TaVS4 (space group Pmc21)
functional: r2SCAN+rVV10
density: 5.14 g/cm³
energy above competing phases: 9 meV/atom
cohesive energy: 5.41 eV/atom
states at Fermi level: 0.16 per eV per atom

Fe4Ni18AlB6 (space group Imm2)
functional: r²SCAN
density: 8.07 g/cm³
energy above competing phases: 42 meV/atom
cohesive energy: 5.18 eV/atom
states at Fermi level: 0.67 per eV per atom

LiBiW2O8 (space group P2/c)
functional: r²SCAN
bulk modulus: 86 GPa

TaTh$_2$ (space group I4/mcm)
functional: r²SCAN
density: 12.65 g/cm³
energy above competing phases: 290 meV/atom
cohesive energy: 6.33 eV/atom
states at Fermi level: 1.30 per eV per atom

As$_2$Se$_7$Sr$_{10}$ (space group C2/m)
functional: r²SCAN
density: 4.31 g/cm³
cohesive energy: 4.26 eV/atom

In2SnN2 (space group P63/mmc), (0001) surface
functional: r²SCAN
surface energy: 0.16 J/m²

Ru$_2$TeZn (space group Fm$\bar{3}$m)
functional: r²SCAN
calculated band gap: 0.00 eV

Ga$_4$O$_{16}$Ti$_7$ (space group R$\bar{3}$m), (01$\bar{1}$5) face
functional: r²SCAN
work function: 4.37 eV